Simulation summary

At the PBEsol level, the band of the wag of SiH2 bonded to I and O (mixed with the bend of OH bonded to Si; one mode per cell) at the reacting site before the step O-SiH2I* + H2O → O-SiH2(OH)* + HI (earlier: SiH2I2 binds at O-H and loses I as HI) on hydroxylated (101) face of α-cristobalite SiO2 with 4.9 OH nm⁻² present as single silanols (cell covering 1.6 square nanometres) (remark: not checked against measurements; rough, from few k-points) shows a sum of the two in-plane components of the infrared intensity per cell of 510 km/mol.